crystal & space group & system & method & remark & specific surface energy [J/m2] & experiment \\
\hline
Ga2Al3P3As2(100) & Imm2 & 5.9 Å slab & LDA & doubtful: it includes the strain energy of another functional's geometry & 1.0 & - \\
TiSi2-type titanium digermanide(100) & - & 7.4 Å slab & PBE & doubtful: it includes the strain energy of another functional's geometry & 1.5 & - \\
CdSiBi2(110) & I-42d & 6.9 Å slab & PET-OMat-S+D3(BJ) (machine-learned potential) & - & 0.4 & - \\
wurtzite gallium phosphide(11-20) & P6_3mc & 11.5 Å slab & PBEsol & - & 0.8 & GaP (zinc-blende, F-43m): surface energy 1.9 J/m² ((110) face) \\